Simulation summary

B2NP (space group Pmn21) / PBEsol / bulk modulus B_0 228 GPa
CsLiS (space group P-6m2) / MACE-MPA-0 (machine-learned potential) / bulk modulus B_0 25 GPa
Zr2CrFe3 (space group R-3m) / SevenNet-0 (machine-learned potential) (remark: not the ground state) / bulk modulus B_0 135 GPa
Ca4PbO5 (space group I4/m) / SevenNet-l3i5 (machine-learned potential) / bulk modulus B_0 95 GPa
Cu2InAuSn2 (space group P-4m2) / HISS / bulk modulus B_0 79 GPa
CaLiIn5 (space group P4/mmm) / PET-MAD-S 1.6 (machine-learned potential) / bulk modulus B_0 36 GPa
RhCu2Zn3 (space group P4/mmm) / MACE-MPA-0 (machine-learned potential) / bulk modulus B_0 127 GPa
Nb4CuIn (space group I422) / SevenNet-0 (machine-learned potential) / bulk modulus B_0 169 GPa
CdCN2 (cadmium cyanamide) (space group C2/m) / PET-OMAD-S (machine-learned potential) / bulk modulus B_0 92 GPa
Au2Cd3 (space group P-3m1) / optB88-vdW / bulk modulus B_0 82 GPa
ordered LiSn0.5Ge0.5SeS (space group Cm) / SevenNet-l3i5 (machine-learned potential) / bulk modulus B_0 20 GPa
Sr2BiInS5 (space group Cmc21) / PBEsol / bulk modulus B_0 47 GPa